Sb₄SeSTe₄, two-dimensional structure
functional: PET-OMat-S (machine-learned potential)
highest Γ-point phonon frequency of the simulation cell: 208.4 cm^-1
mixing enthalpy ΔH_mix with respect to Sb₂SeTe₂ and Sb₂STe₂ in the same 2D structure: -0.370 meV/atom

Ga₂Al₂N₂AsP (No. 3)
functional: r2SCAN
highest Γ-point phonon frequency of the simulation cell: 546.5 cm^-1
mixing enthalpy with respect to P2221 GaAlNAs and P2221 GaAlNP: 4.207 meV/atom